Compound & Space group & Case & Method & Result \\
\hline
Ba2InNbO6 (barium indium niobate) & Fm-3m, cubic & carriers: holes & HSE06 & smallest eigenvalue of the HSE06 hole effective mass tensor 2.08 m₀; largest eigenvalue of the HSE06 hole effective mass tensor 2.08 m₀; assured valence-band density of states effective mass at the HSE06 level 4.24 m₀; hole Fermi surface complexity factor (HSE06) 4.7; assured hole complexity factor calculated with the HSE06 hybrid functional 3.4; HSE06 minimum direct VB1–VB2 splitting near the VBM 0.00 eV \\
CdSnI4 & P2/m, monoclinic & carriers: holes & HSE06 & smallest eigenvalue of the HSE06 hole effective mass tensor 0.72 m₀; largest eigenvalue of the HSE06 hole effective mass tensor 1.35 m₀; density of states effective mass of holes calculated with the HSE06 hybrid functional 1.04 m₀; assured valence-band density of states effective mass at the HSE06 level 1.04 m₀; hole Fermi surface complexity factor (HSE06) 1.0; assured hole complexity factor calculated with the HSE06 hybrid functional 1.0 \\
ZnIn4P4S & R3m, rhombohedral & carriers: holes & HSE06 & smallest eigenvalue of the HSE06 hole effective mass tensor 0.45 m₀; largest eigenvalue of the HSE06 hole effective mass tensor 38.21 m₀; assured valence-band density of states effective mass at the HSE06 level 0.78 m₀; hole Fermi surface complexity factor (HSE06) 1.2; assured hole complexity factor calculated with the HSE06 hybrid functional 1.2; HSE06 minimum direct VB1–VB2 splitting near the VBM 0.08 eV \\
Ga4GeSb2Te & I-42m, tetragonal & carriers: holes & HSE06 & smallest eigenvalue of the HSE06 hole effective mass tensor 0.27 m₀; largest eigenvalue of the HSE06 hole effective mass tensor 0.31 m₀; assured valence-band density of states effective mass at the HSE06 level 0.27 m₀; hole Fermi surface complexity factor (HSE06) 0.9; assured hole complexity factor calculated with the HSE06 hybrid functional 0.9; HSE06 minimum direct VB1–VB2 splitting near the VBM 0.05 eV \\
LuBi3O6 & R-3, rhombohedral & carriers: holes & HSE06 & smallest eigenvalue of the HSE06 hole effective mass tensor 2.65 m₀; largest eigenvalue of the HSE06 hole effective mass tensor 6.81 m₀; assured valence-band density of states effective mass at the HSE06 level 2.33 m₀; hole Fermi surface complexity factor (HSE06) 3.1; assured hole complexity factor calculated with the HSE06 hybrid functional 1.0; HSE06 minimum direct VB1–VB2 splitting near the VBM 0.09 eV \\